- cubic Sc3BiN (space group No. 221): DFT-PBEsol (remark: without LO-TO splitting) highest zone-center phonon 460 cm-1
- trigonal Cd6TeS5 (space group No. 157): DFT-PBEsol (remark: without LO-TO splitting) highest zone-center phonon 291 cm-1
- orthorhombic ordered In0.5Ga0.5P0.5As0.5 (space group No. 31): DFT (r2SCAN) (remark: without LO-TO splitting) highest zone-center phonon 353 cm-1
- hexagonal NaZnP (space group No. 187): BEEF-vdW (remark: without LO-TO splitting) highest zone-center phonon 328 cm-1